The initial uptake of (2,4-dimethylpentadienyl)(ethylcyclopentadienyl)ruthenium after the inhibitor 3-hexyne (100 Pa; a full layer wherever it stays) on clean Ru(0001) vs. methylated amorphous SiO₂ as a proxy for SiOCH, with Si-CH₃ and OH densities of 2.8 and 1.4 nm⁻² (under 10 Pa of precursor) was studied in transition-state theory on optB88-vdW//r2SCAN+rVV10 (no better than guessing on published processes) (remark: r2SCAN+rVV10 missed its lab check on sticking probabilities; first steps on ideal surfaces, not a film's selectivity; one patch of a glass that a learned potential made; the limits are for a further step that takes 1 s or no time; the slab may have a lower form; this approach missed its lab check on selectivity; uptake on Ru(0001) is rough; uptake on SiOCH may be too low), where its minimum log10 ratio of the uptake rate on Ru(0001) to that on SiOCH at 150 °C equals -14.9 and its upper estimate of log10 of the uptake rate on Ru(0001) relative to SiOCH at 150 °C equals -13.4.